Simulation summary

LaMgNi2Ga2 in P-3m1, at 6 GPa | r2SCAN | relative volume variation -5.819 %
Xe in P6₃/mmc, at 3 gigapascals | HSE06+D3 | relative volume variation -37.13 %
Al₂InNP₂ in P3m1, at 8 gigapascals | r2SCAN | relative volume variation -6.636 %
InScN₂ in P3m1, at 12 gigapascals | r2SCAN | relative volume variation -11.66 %
Al₃InSe₄ in P6₃mc, at 4.5 gigapascals | r²SCAN+D3(BJ) | relative volume variation -10.11 %
Ru₆WNbSi₄ in I4/mmm, at 6 gigapascals | PBEsol | relative volume variation -1.990 %
GaCd₂LiTe₄ in I4̄2m, at 6 gigapascals | r2SCAN | relative volume variation -12.30 %
Cd₅SSe₃Te in R3m, at 4 gigapascals | HSE06 | relative volume variation -6.755 %